Computed values

crystal & symmetry & system & method & result \\
\hline
CaBi₂O₆ & P3̄1m, No. 162 & (0001) face & DFT-r2SCAN & surface energy 0.72 J/m² \\
K2SrSi4 & P213 & - & PBEsol-1/2 & bandgap calculated with the PBEsol-1/2 method 2.09 eV \\